Relaxed structures from a DFT study of these cases, among others:
- the reaction HfH* + F* + H2(g) → HfH2* + HF(g) at the added Hf atom (originally bonded to 6 F) on HfF4(100) with one added HfF4 unit
- the reaction HfH2* + 2 F* → HfH2F2(g) at the added Hf atom (originally bonded to 6 F) on HfF4(100) with one added HfF4 unit
- the reaction Hf* + 4 F* → HfF4(g) at the added Hf atom (originally bonded to 6 F) on HfF4(100) with one added HfF4 unit
- the reaction Hf* + 4 F* + 2 H2(g) → HfH2F2(g) + 2 HF(g) at the added Hf atom (originally bonded to 6 F) on HfF4(100) with one added HfF4 unit
- the etch reaction HfF4(s) + 2 H2(g) → HfH2F2(g) + 2 HF(g) of bulk HfF4 (C2/c)
- the reaction HfH* + F* + SiH4(g) → HfH2* + SiH3F(g) at the added Hf atom (originally bonded to 6 F) on HfF4(100) with one added HfF4 unit
- the reaction Hf* + 4 F* + 2 SiH4(g) → HfH2F2(g) + 2 SiH3F(g) at the added Hf atom (originally bonded to 6 F) on HfF4(100) with one added HfF4 unit
- the added Hf atom (originally bonded to 6 F) carrying 1 H (the surface has 1 F fewer) on HfF4(100) with one added HfF4 unit

They can include metastable forms and reference structures, such as a clean host or a free molecule. Learned potentials proposed many of the starting structures, and made any amorphous part.

A slab (F130H2Hf33), relaxed in r2SCAN+rVV10 with the first 54 atoms held:
165
Lattice="12.5099 0 0 -3.1301 12.1119 0 0 0 35" pbc="T T F"
F 6.862 3.337 6
F -0.847 4.198 6.009
F -0.958 9.393 6
F 3.844 10.254 6.009
F 12.185 1.041 6.611
F 3.534 3.062 6.595
F 4.365 7.097 6.611
F 8.224 9.118 6.595
F 9.27 5.714 6.898
F 1.45 11.769 6.898
F 7.005 0.626 7.086
F -0.815 6.682 7.086
F 9.272 3.13 7.294
F 1.452 9.186 7.294
Hf 7.364 2.529 7.61
Hf 10.753 4.718 7.566
Hf -0.456 8.585 7.61
Hf 2.933 10.774 7.566
F 1.586 2.205 8.095
F 6.276 8.261 8.095
F 4.196 5.037 8.199
F 8.885 11.093 8.199
F 5.468 2.561 8.308
F 10.158 8.617 8.308
F 11.482 2.902 8.389
F 3.661 8.958 8.389
Hf -0.117 1.059 8.47
Hf 3.429 3.119 8.461
Hf 4.573 7.115 8.47
Hf 8.118 9.175 8.461
F 7.421 4.031 8.985
F -0.319 5.206 9.028
F -0.399 10.087 8.985
F 4.371 11.262 9.028
F 1.973 4.347 9.243
F 6.662 10.404 9.243
F 10.512 0.708 9.254
F 3.602 1.217 9.28
F 8.157 1.512 9.276
F 6.129 6.044 9.302
F 2.691 6.764 9.254
F 8.292 7.274 9.28
F 0.337 7.568 9.277
F -1.691 12.1 9.302
F 9.638 5.04 9.384
F 1.818 11.096 9.384
F 0.243 1.979 10.409
F 4.248 3.604 10.396
Hf 7.881 5.522 10.368
Hf 1.084 5.927 10.354
F 4.932 8.034 10.409
F 8.938 9.661 10.396
Hf 0.06 11.578 10.368
Hf 5.774 11.983 10.354
F 7.183 0.314 11.438
F 6.28 4.603 11.413
F 2.771 5.404 11.44
F -0.664 6.394 11.414
F 0.849 9.947 11.446
F 5.284 10.244 11.433
F -1.525 10.625 11.361
F 7.432 11.438 11.438
F 4.695 0.381 11.474
F 2.295 0.919 11.52
F 9.456 1.536 11.508
F 8.655 3.931 11.486
F 0.611 4.215 11.48
F 9.36 6.457 11.498
F 6.98 6.972 11.524
F 1.604 7.57 11.519
F -0.03 0.398 12.255
Hf 4.382 4.42 12.318
F 4.696 6.432 12.347
Hf 5.615 8.327 12.325
Hf 9.094 10.49 12.29
Hf 0.918 2.261 12.353
F 2.789 3.085 12.378
F 7.486 9.13 12.36
F 5.203 2.58 12.708
F 3.615 8.6 12.71
F 11.443 2.598 12.761
F 9.859 8.628 12.793
F 2.576 10.789 13.027
Hf 5.948 0.706 13.128
F 7.568 2.051 13.127
Hf 9.429 2.87 13.135
F 10.321 4.764 13.1
Hf 10.642 6.764 13.114
Hf 1.622 8.926 13.1
F -0.273 8.124 13.195
F -2.065 10.902 13.782
F 4.006 0.58 13.873
F 5.688 4.753 13.938
F -0.156 5.76 13.861
F 8.625 6.573 13.949
F 5.608 9.701 13.892
F 9.77 0.963 13.984
F 1.545 1.213 14.002
F 0.96 3.602 14.026
F 1.935 7.044 14.015
F 0.386 10.29 13.963
F 7.924 10.953 13.974
F 4.456 11.845 14.006
F 8.068 4.169 14.058
F 3.175 4.865 14.062
F 6.248 7.284 14.055
F 2.508 9.223 15.048
Hf 6.184 11.325 15.04
F 6.093 1.485 15.081
F 10.139 3.211 15.057
Hf 1.404 5.311 15.079
Hf 7.134 5.689 15.093
F -1.828 7.177 15.109
Hf -0.641 11.71 15.098
F -1.223 9.573 15.562
F 1.502 11.458 15.84
F 7.021 9.698 16.01
F 8.39 0.783 16.136
F 2.893 1.364 16.098
F -0.228 4.511 16.144
F 0.474 6.925 16.149
F 4.593 10.416 16.128
F -2.469 12.026 16.075
F 6.716 3.918 16.243
F 8.896 5.256 16.232
F 5.326 6.017 16.155
F 10.629 0 16.408
F 2.772 6.25 16.373
F 2.172 3.85 16.468
F 7.407 7.213 16.451
Hf 2.702 10.24 16.83
Hf -1.073 8.11 16.941
H -0.474 11.347 16.933
Hf 6.987 1.997 16.977
Hf 10.457 4.141 17.002
F 0.822 9.282 16.96
F 11.373 2.271 17.08
F 4.962 2.271 17.247
F 9.449 8.304 17.192
F 8.794 2.941 17.286
F 3.293 12.109 17.435
F 10.91 6.166 17.511
F 3.508 8.448 17.503
H -1.526 9.81 17.739
Hf 12.091 0.448 17.807
Hf 3.045 2.525 17.844
Hf 4.14 6.477 17.826
F 1.104 1.874 17.938
Hf 7.449 8.751 17.888
F 4.113 4.476 17.988
F 8.477 10.533 18.066
F 5.87 7.244 18.422
F 5.945 9.808 18.427
F 3.462 0.615 18.637
F 1.867 10.488 18.7
Hf -0.237 10.635 18.779
F 6.943 2.141 18.852
F 10.594 4.023 18.867
F -0.311 8.385 18.851
F -2.015 11.708 18.912
F 11.077 0.803 19.344
F 3.158 6.527 19.424
F 8.153 8.144 19.527
F 2.744 3.04 19.626
F -0.385 10.574 20.65

A slab (F130H2Hf33), relaxed in r2SCAN+rVV10 with the first 54 atoms held:
165
Lattice="12.5099 0 0 -3.1301 12.1119 0 0 0 35" pbc="T T F"
F 6.862 3.337 6
F -0.847 4.198 6.009
F -0.958 9.393 6
F 3.844 10.254 6.009
F 12.185 1.041 6.611
F 3.534 3.062 6.595
F 4.365 7.097 6.611
F 8.224 9.118 6.595
F 9.27 5.714 6.898
F 1.45 11.769 6.898
F 7.005 0.626 7.086
F -0.815 6.682 7.086
F 9.272 3.13 7.294
F 1.452 9.186 7.294
Hf 7.364 2.529 7.61
Hf 10.753 4.718 7.566
Hf -0.456 8.585 7.61
Hf 2.933 10.774 7.566
F 1.586 2.205 8.095
F 6.276 8.261 8.095
F 4.196 5.037 8.199
F 8.885 11.093 8.199
F 5.468 2.561 8.308
F 10.158 8.617 8.308
F 11.482 2.902 8.389
F 3.661 8.958 8.389
Hf -0.117 1.059 8.47
Hf 3.429 3.119 8.461
Hf 4.573 7.115 8.47
Hf 8.118 9.175 8.461
F 7.421 4.031 8.985
F -0.319 5.206 9.028
F -0.399 10.087 8.985
F 4.371 11.262 9.028
F 1.973 4.347 9.243
F 6.662 10.404 9.243
F 10.512 0.708 9.254
F 3.602 1.217 9.28
F 8.157 1.512 9.276
F 6.129 6.044 9.302
F 2.691 6.764 9.254
F 8.292 7.274 9.28
F 0.337 7.568 9.277
F -1.691 12.1 9.302
F 9.638 5.04 9.384
F 1.818 11.096 9.384
F 0.243 1.979 10.409
F 4.248 3.604 10.396
Hf 7.881 5.522 10.368
Hf 1.084 5.927 10.354
F 4.932 8.034 10.409
F 8.938 9.661 10.396
Hf 0.06 11.578 10.368
Hf 5.774 11.983 10.354
F 7.183 0.314 11.438
F 6.28 4.603 11.413
F 2.771 5.404 11.44
F -0.664 6.394 11.414
F 0.849 9.947 11.447
F 5.284 10.244 11.433
F -1.525 10.625 11.361
F 7.432 11.438 11.438
F 4.695 0.381 11.474
F 2.295 0.919 11.52
F 9.456 1.536 11.508
F 8.655 3.931 11.486
F 0.611 4.215 11.48
F 9.36 6.457 11.498
F 6.98 6.972 11.524
F 1.604 7.57 11.519
F -0.03 0.398 12.255
Hf 4.382 4.42 12.318
F 4.696 6.432 12.347
Hf 5.615 8.327 12.325
Hf 9.094 10.49 12.29
Hf 0.918 2.261 12.353
F 2.789 3.085 12.378
F 7.486 9.13 12.36
F 5.203 2.58 12.708
F 3.615 8.6 12.711
F 11.443 2.598 12.761
F 9.859 8.628 12.793
F 2.576 10.789 13.027
Hf 5.948 0.706 13.129
F 7.568 2.051 13.127
Hf 9.429 2.87 13.135
F 10.321 4.764 13.1
Hf 10.642 6.764 13.114
Hf 1.622 8.926 13.1
F -0.273 8.124 13.195
F -2.065 10.902 13.782
F 4.006 0.58 13.873
F 5.688 4.753 13.938
F -0.157 5.76 13.861
F 8.625 6.572 13.949
F 5.608 9.701 13.892
F 9.77 0.963 13.984
F 1.545 1.213 14.002
F 0.96 3.602 14.026
F 1.935 7.044 14.015
F 0.386 10.29 13.963
F 7.924 10.953 13.974
F 4.456 11.845 14.006
F 8.068 4.169 14.058
F 3.175 4.865 14.062
F 6.248 7.284 14.055
F 2.508 9.223 15.048
Hf 6.184 11.325 15.04
F 6.093 1.485 15.081
F 10.14 3.211 15.057
Hf 1.404 5.311 15.078
Hf 7.134 5.689 15.093
F -1.829 7.177 15.109
Hf -0.641 11.71 15.098
F -1.223 9.573 15.562
F 1.502 11.458 15.84
F 7.021 9.698 16.01
F 8.39 0.783 16.135
F 2.894 1.365 16.098
F -0.227 4.511 16.144
F 0.474 6.925 16.149
F 4.593 10.416 16.128
F -2.47 12.026 16.074
F 6.716 3.918 16.244
F 8.896 5.256 16.232
F 5.326 6.017 16.155
F 10.629 0 16.408
F 2.771 6.25 16.373
F 2.172 3.85 16.468
F 7.408 7.213 16.451
Hf 2.702 10.24 16.83
Hf -1.073 8.11 16.941
H -0.474 11.348 16.933
Hf 6.987 1.997 16.977
Hf 10.457 4.141 17.002
F 0.822 9.282 16.96
F 11.374 2.271 17.079
F 4.962 2.271 17.247
F 9.449 8.304 17.193
F 8.794 2.941 17.286
F 3.293 12.109 17.435
F 10.91 6.166 17.511
F 3.508 8.448 17.503
H -1.526 9.81 17.74
Hf 12.09 0.447 17.807
Hf 3.045 2.525 17.844
Hf 4.14 6.477 17.826
F 1.104 1.873 17.937
Hf 7.449 8.751 17.888
F 4.113 4.476 17.988
F 8.477 10.532 18.066
F 5.87 7.244 18.421
F 5.944 9.808 18.427
F 3.462 0.616 18.637
F 1.867 10.489 18.701
Hf -0.237 10.635 18.779
F 6.944 2.141 18.852
F 10.595 4.023 18.867
F -0.311 8.384 18.852
F -2.016 11.708 18.912
F 11.076 0.803 19.343
F 3.16 6.527 19.425
F 8.152 8.144 19.528
F 2.743 3.041 19.625
F -0.385 10.574 20.65

A slab (F130H2Hf33), relaxed in r2SCAN+rVV10 with the first 54 atoms held:
165
Lattice="12.5099 0 0 -3.1301 12.1119 0 0 0 35" pbc="T T F"
F 6.862 3.337 6
F -0.847 4.198 6.009
F -0.958 9.393 6
F 3.844 10.254 6.009
F 12.185 1.041 6.611
F 3.534 3.062 6.595
F 4.365 7.097 6.611
F 8.224 9.118 6.595
F 9.27 5.714 6.898
F 1.45 11.769 6.898
F 7.005 0.626 7.086
F -0.815 6.682 7.086
F 9.272 3.13 7.294
F 1.452 9.186 7.294
Hf 7.364 2.529 7.61
Hf 10.753 4.718 7.566
Hf -0.456 8.585 7.61
Hf 2.933 10.774 7.566
F 1.586 2.205 8.095
F 6.276 8.261 8.095
F 4.196 5.037 8.199
F 8.885 11.093 8.199
F 5.468 2.561 8.308
F 10.158 8.617 8.308
F 11.482 2.902 8.389
F 3.661 8.958 8.389
Hf -0.117 1.059 8.47
Hf 3.429 3.119 8.461
Hf 4.573 7.115 8.47
Hf 8.118 9.175 8.461
F 7.421 4.031 8.985
F -0.319 5.206 9.028
F -0.399 10.087 8.985
F 4.371 11.262 9.028
F 1.973 4.347 9.243
F 6.662 10.404 9.243
F 10.512 0.708 9.254
F 3.602 1.217 9.28
F 8.157 1.512 9.276
F 6.129 6.044 9.302
F 2.691 6.764 9.254
F 8.292 7.274 9.28
F 0.337 7.568 9.277
F -1.691 12.1 9.302
F 9.638 5.04 9.384
F 1.818 11.096 9.384
F 0.243 1.979 10.409
F 4.248 3.604 10.396
Hf 7.881 5.522 10.368
Hf 1.084 5.927 10.354
F 4.932 8.034 10.409
F 8.938 9.661 10.396
Hf 0.06 11.578 10.368
Hf 5.774 11.983 10.354
F 6.288 4.597 11.42
F 2.773 5.403 11.44
F -0.679 6.387 11.385
F 0.832 9.95 11.441
F 5.289 10.248 11.436
F -1.528 10.642 11.38
F 7.442 11.444 11.438
F 7.189 0.318 11.454
F 4.688 0.398 11.476
F 2.295 0.926 11.512
F 9.455 1.537 11.498
F 8.672 3.918 11.464
F 0.617 4.208 11.479
F 9.351 6.432 11.511
F 6.98 6.976 11.52
F 1.608 7.567 11.516
F -0.018 0.391 12.287
Hf 4.387 4.422 12.312
F 4.699 6.435 12.345
Hf 5.614 8.33 12.321
Hf 9.097 10.486 12.307
Hf 0.925 2.25 12.358
F 2.799 3.081 12.382
F 7.482 9.136 12.364
F 5.201 2.582 12.731
F 3.613 8.608 12.683
F 9.859 8.621 12.749
F 11.441 2.586 12.776
F 2.554 10.795 12.977
Hf 5.934 0.702 13.14
Hf 9.419 2.861 13.114
F 10.328 4.758 13.148
Hf 10.653 6.77 13.109
F -0.27 8.14 13.129
Hf 1.62 8.942 13.086
F 7.564 2.033 13.165
F -0.114 5.77 13.772
F -2.061 10.847 13.846
F 4.008 0.534 13.906
F 5.665 4.766 13.947
F 5.592 9.695 13.902
F 9.741 0.917 13.953
F 1.57 1.183 14.007
F 0.978 3.585 14.007
F 8.038 4.208 13.96
F 3.174 4.889 14.043
F 8.664 6.601 13.97
F 1.94 7.098 14.034
F 6.271 7.291 14.043
F 0.381 10.245 14.035
F 7.921 10.942 13.988
F 4.402 11.814 14.052
Hf 1.401 5.323 15.028
F 2.611 9.303 15.001
F 6.056 1.46 15.108
F 10.033 3.133 15.055
Hf 7.153 5.694 15.07
F -1.752 7.297 15.065
Hf 6.168 11.312 15.051
Hf -0.653 11.7 15.185
F -1.155 9.716 15.831
F 1.404 11.428 15.921
F -0.288 4.452 16.005
F 7.036 9.686 16.01
F 8.374 0.791 16.136
F 2.885 1.415 16.131
F 0.464 6.792 16.11
F -2.49 12.068 16.098
F 6.706 3.882 16.205
F 8.852 5.174 16.173
F 5.387 6.057 16.158
F 4.611 10.41 16.193
F 2.809 6.301 16.346
F 2.113 3.92 16.44
F 7.526 7.22 16.434
F 7.472 12.091 16.436
Hf 2.679 10.212 16.823
F 1.005 9.037 16.91
Hf 6.969 1.988 16.986
F 11.393 2.241 16.984
Hf 10.444 4.101 16.951
Hf -0.939 8.029 17.033
H -0.501 11.447 17.128
F 4.937 2.28 17.283
F 8.775 2.926 17.345
F 10.793 6.091 17.336
F 9.586 8.381 17.282
F 3.254 12.094 17.433
F 3.549 8.501 17.601
Hf 12.059 0.487 17.811
Hf 3.018 2.687 17.799
Hf 4.181 6.541 17.796
F 1.112 1.884 17.94
F 4.147 4.518 17.875
Hf 7.559 8.758 17.876
F 8.598 10.563 18.051
H -1.111 9.632 18.27
F 5.925 7.306 18.361
F 6.108 9.86 18.469
F -0.153 7.552 18.702
F 1.707 10.566 18.67
F 10.718 3.975 18.804
F 3.458 0.903 18.857
F 6.912 2.1 18.867
Hf -0.241 11.068 19.078
F -2.094 11.849 19.149
F 10.946 0.848 19.277
F 2.595 3.319 19.521
F 3.337 6.475 19.466
F 8.203 8.122 19.53
F -0.239 10.475 20.86

A slab (F130H2Hf33), relaxed in r2SCAN+rVV10 with the first 54 atoms held:
165
Lattice="12.5099 0 0 -3.1301 12.1119 0 0 0 35" pbc="T T F"
F 6.862 3.337 6
F -0.847 4.198 6.009
F -0.958 9.393 6
F 3.844 10.254 6.009
F 12.185 1.041 6.611
F 3.534 3.062 6.595
F 4.365 7.097 6.611
F 8.224 9.118 6.595
F 9.27 5.714 6.898
F 1.45 11.769 6.898
F 7.005 0.626 7.086
F -0.815 6.682 7.086
F 9.272 3.13 7.294
F 1.452 9.186 7.294
Hf 7.364 2.529 7.61
Hf 10.753 4.718 7.566
Hf -0.456 8.585 7.61
Hf 2.933 10.774 7.566
F 1.586 2.205 8.095
F 6.276 8.261 8.095
F 4.196 5.037 8.199
F 8.885 11.093 8.199
F 5.468 2.561 8.308
F 10.158 8.617 8.308
F 11.482 2.902 8.389
F 3.661 8.958 8.389
Hf -0.117 1.059 8.47
Hf 3.429 3.119 8.461
Hf 4.573 7.115 8.47
Hf 8.118 9.175 8.461
F 7.421 4.031 8.985
F -0.319 5.206 9.028
F -0.399 10.087 8.985
F 4.371 11.262 9.028
F 1.973 4.347 9.243
F 6.662 10.404 9.243
F 10.512 0.708 9.254
F 3.602 1.217 9.28
F 8.157 1.512 9.276
F 6.129 6.044 9.302
F 2.691 6.764 9.254
F 8.292 7.274 9.28
F 0.337 7.568 9.277
F -1.691 12.1 9.302
F 9.638 5.04 9.384
F 1.818 11.096 9.384
F 0.243 1.979 10.409
F 4.248 3.604 10.396
Hf 7.881 5.522 10.368
Hf 1.084 5.927 10.354
F 4.932 8.034 10.409
F 8.938 9.661 10.396
Hf 0.06 11.578 10.368
Hf 5.774 11.983 10.354
F 7.18 0.306 11.44
F 6.285 4.6 11.417
F 2.77 5.402 11.44
F -0.666 6.399 11.402
F 0.862 9.945 11.441
F 5.283 10.243 11.432
F -1.517 10.635 11.38
F 7.435 11.44 11.441
F 4.688 0.367 11.494
F 2.299 0.93 11.507
F 9.457 1.536 11.496
F 8.667 3.921 11.466
F 0.612 4.213 11.479
F 9.357 6.439 11.497
F 6.979 6.975 11.523
F 1.608 7.573 11.522
F -0.016 0.389 12.269
Hf 4.385 4.421 12.316
F 4.694 6.434 12.341
Hf 5.612 8.331 12.326
Hf 9.094 10.484 12.297
Hf 0.922 2.259 12.354
F 2.793 3.086 12.382
F 7.486 9.131 12.364
F 5.203 2.577 12.71
F 9.864 8.618 12.747
F 11.444 2.593 12.758
F 3.617 8.606 12.751
Hf 5.949 0.703 13.136
F 7.57 2.04 13.126
Hf 9.424 2.865 13.115
F 10.323 4.759 13.121
Hf 10.643 6.764 13.11
Hf 1.611 8.934 13.105
F 2.579 10.781 13.062
F -0.271 8.133 13.188
F -0.136 5.765 13.816
F -2.084 10.84 13.833
F 4.034 0.568 13.928
F 5.673 4.759 13.939
F 8.626 6.585 13.936
F 5.614 9.713 13.891
F 0.367 10.315 13.938
F 9.776 0.943 13.956
F 1.566 1.185 13.985
F 0.967 3.595 14.022
F 8.047 4.18 13.995
F 1.958 7.056 14
F 7.927 10.953 13.981
F 4.453 11.844 14.02
F 3.174 4.871 14.059
F 6.247 7.294 14.051
F 10.093 3.161 15.046
Hf 6.193 11.332 15.045
F 6.094 1.48 15.083
Hf 1.404 5.333 15.052
Hf 7.142 5.693 15.074
F -1.82 7.218 15.076
F 2.402 9.225 15.138
Hf -0.66 11.696 15.129
F -1.077 9.616 15.709
F 7.028 9.686 15.999
F 1.413 11.424 15.959
F -2.512 12.05 16.047
F 8.402 0.819 16.11
F 2.867 1.382 16.105
F -0.24 4.523 16.091
F 0.485 6.962 16.08
F 4.589 10.404 16.13
F 6.706 3.916 16.216
F 8.863 5.18 16.168
F 5.341 6.04 16.15
F 2.149 3.891 16.446
F 2.769 6.28 16.375
F 7.454 7.199 16.449
F 7.475 12.081 16.462
Hf 2.725 10.256 16.886
Hf 6.984 2.018 16.963
F 11.409 2.231 17
Hf 10.457 4.087 16.963
Hf -1.05 8.018 17.017
H -0.604 11.397 16.982
F 4.946 2.287 17.201
F 9.474 8.369 17.166
F 8.787 2.934 17.338
F 0.834 9.34 17.3
F 6.453 0.026 17.389
F 10.766 6.084 17.375
F 3.501 8.473 17.565
Hf 12.118 0.448 17.82
Hf 3.041 2.606 17.8
Hf 4.157 6.504 17.814
F 1.119 1.899 17.944
F 4.126 4.496 17.929
Hf 7.492 8.759 17.874
H -1.372 9.61 18.125
F 8.538 10.541 18.091
F 5.885 7.287 18.386
F 6.004 9.845 18.42
F 3.506 0.714 18.65
F -0.255 7.617 18.713
F 6.883 2.157 18.839
F 10.71 3.96 18.817
F 1.999 10.659 18.793
Hf -0.108 10.814 18.779
F -1.957 11.759 18.958
F 11.086 0.846 19.333
F 3.281 6.492 19.469
F 8.171 8.113 19.508
F 2.759 3.099 19.592
F -0.313 10.292 20.564
